{"compound": "an O vacancy holding one H in amorphous In-Zn oxide (In:Zn = 1:2)", "system": "mean over 3 sites with 4 Zn around the site", "method": "hybrid DFT (HSE06)", "remark": "a learned potential made the glass; not checked against measurements; in r2SCAN it would probably ionise first at some sites", "lowest activation energy for one-step transfer of H from metal to oxygen forming OH, charge +1 [eV]": 1.22, "lowest barrier for a single H hop between metal atoms, charge state +1 [eV]": 2.08}
{"compound": "dissociative electron ionisation of isolated IrH(PF3)4 (products: IrH(PF3)3, PF3⁺, 2 e⁻)", "method": "ωB97M-V//ωB97X-D3(BJ)", "remark": "not checked against measurements", "thermochemical threshold E_th(0 K) [eV]": 13.26}
{"compound": "a-Al2O3 (7.2 OH/nm²)", "system": "reaction O-H* + MoCl5 → O-MoCl4* + HCl at a full inhibitor layer of 1-octanethiol (bound by OctSH + OH* → C8H17S* + H2O; 4.5 per nm²), 10 Pa gas pressure, 1.11 nm² cell", "method": "transition-state theory on optB88-vdW//r²SCAN+rVV10", "remark": "not checked against measurements; a higher saddle may lie on the way; from a constrained structure, not a true saddle; one patch of a glass that a learned potential made; the separated products may be too high; the slab has a lower form; with estimated vibrations", "log10 of the net rate per site in s⁻¹ at 250 °C, ignoring competing reactions": -22.0, "log10 of the net rate per site in s⁻¹ at 400 °C, ignoring competing reactions": -17.6, "log10 of the net rate per site in s⁻¹ at 550 °C, ignoring competing reactions": -14.8}
{"compound": "H-precovered 4H-SiC(0001) surface with bilayer steps, bare only where the reaction needs open sites", "system": "reaction SiH2Cl2(g) → SiH2Cl* + Cl* (dissociative adsorption) at two neighbouring atoms of a step's edge (bare C and bare C), lateral cell area of 2.62 nm²", "method": "r²SCAN+rVV10", "interatomic distance of the newly created Si-C bond in the reaction product [Å]": 1.93, "interatomic distance of the newly created Cl-C bond in the reaction product [Å]": 1.83}